Calculated properties

crystal  case  functional  remark  change in the ferromagnetic slab's spin moment on coating [μB per molecule]
bare Co(0001) substrate  ordered monolayer of the alkyne C6H10 (R-C≡CH → RCC* + ½ H2, R = butyl), 4.76 molecules per nm², 1 per cell  BEEF-vdW on rev-vdW-DF2 geometries  not checked against measurements; uncertain by about 0.2 μB  -1.2
bare Ni(111) substrate  ordered monolayer of the thiol C4H10S (R-SH → RS* + ½ H2, R = butyl), 4.81 molecules per nm², 1 per cell  rev-vdW-DF2  not checked against measurements; uncertain by about 0.2 μB  -0.5